1. NiRuSe4 (space group P21/c): r²SCAN one-dimensional rms displacement of Ni atoms at 298 K 0.079 angstrom, one-dimensional rms displacement of Ru atoms at 298 K 0.057 angstrom, one-dimensional rms displacement of Se atoms at 298 K 0.066 angstrom
2. cubic sodium antimonide, n-type conduction: HSE06 with spin–orbit coupling Seebeck coefficient α for a doping density of 1e+18/cm³ at 900 K -531 uV/K, Seebeck coefficient α for a doping density of 1e+19/cm³ at 900 K -349 uV/K, Seebeck coefficient α for a doping density of 1e+20/cm³ at 900 K -181 uV/K
3. DyVO4 (space group I41/amd), holes: HSE06 Seebeck coefficient α for a doping density of 1e+18/cm³ at 600 K 825 uV/K, Seebeck coefficient α for a doping density of 1e+19/cm³ at 600 K 627 uV/K, Seebeck coefficient α for a doping density of 1e+20/cm³ at 600 K 430 uV/K, Seebeck coefficient α for a doping density of 1e+21/cm³ at 600 K 241 uV/K
4. CaZnF4 (space group I4_1/a, tetragonal), p-type transport: r2SCAN with spin–orbit coupling (remark: The holes are so heavy that they may hop rather than move in bands, which the calculation assumes) maximum S²σ/τ at room temperature 15 ×10¹⁰ W/(m K² s), maximum S²σ/τ at 600 K 13 ×10¹⁰ W/(m K² s), maximum S²σ/τ at 900 K 11 ×10¹⁰ W/(m K² s)
5. strontium peroxide (SrO2) (space group C2/c, monoclinic): r²SCAN pressure derivative of the highest mode frequency 8.3 cm-1/GPa, −∂ln ν/∂ln V for the topmost phonon mode 0.57, modulus of volume elasticity 61 GPa
6. SrAl2Se4 (space group Cccm): r2SCAN+rVV10 frequency of the highest phonon mode 448 cm^-1, mean vibrational frequency 186 cm^-1, ΘD from the first moment of the phonon DOS 356 K, width of the widest forbidden frequency range between phonon bands 80 cm^-1, E_ZPE 34.5 meV per atom, heat capacity per unit mass at constant volume and 298 K 0.350 J g⁻¹ K⁻¹
7. BaY2ZnO5 (space group Pnma, orthorhombic), evaluated at temperature T = 300 K: r²SCAN median MFP of heat-carrying phonons 34 nm, κ-weighted median phonon speed 2.9 km s⁻¹, median τ of heat-carrying phonons 10 ps
8. BaAsF (space group Cmcm, orthorhombic), n-type conduction: HSE06 with spin–orbit coupling maximum S²σ/τ at room temperature 1.1 ×10¹⁰ W/(m K² s), maximum S²σ/τ at 600 K 7.5e-07 ×10¹⁰ W/(m K² s)
9. Na2PtO2 (space group Immm): r²SCAN static εr 8.1
10. BaBe2N2 (space group I4/mcm): r²SCAN (remark: without LO-TO splitting) top zone-centre optical mode 1000 cm^-1
11. Cu2MgSnTe4 (space group I-4, tetragonal): r2SCAN+rVV10 mean Cu on-site force constant 66 N/m, mean Mg on-site force constant 85 N/m, mean Sn on-site force constant 139 N/m, mean Te on-site force constant 114 N/m
12. SnNb2F11 (space group Ibam, orthorhombic): r²SCAN (remark: has imaginary modes; without LO-TO splitting) top zone-centre optical mode 621 cm^-1
13. Sc3BO6 (space group Cmc21), at 600 K: r²SCAN cubic anharmonic force as a percentage of the harmonic force at classical thermal displacements 17, Γ_4ph as a percentage of Γ_total for heat-carrying phonons 11, coherences' conductivity κC as a percentage of total lattice thermal conductivity 30
14. Li3RhH4 (space group Cmcm, orthorhombic): HSE06 with spin–orbit coupling thermopower S (undoped, T = 600 K) -158 uV/K, thermopower S (undoped, T = 900 K) -92 uV/K
15. Bi14O16(SO2)(SO4)4 (space group C2, monoclinic): r²SCAN E_above_hull 31 meV per atom, atomization energy per atom 4.10 eV atom⁻¹, ρ_calc 7.38 g/cm³, ΔEf with SOC -1.276 eV atom⁻¹
16. tungsten trioxide (WO3) (space group Cmcm, orthorhombic): r²SCAN static εr 69.8; vs experimental value: WO3 (P21/c): static permittivity = 300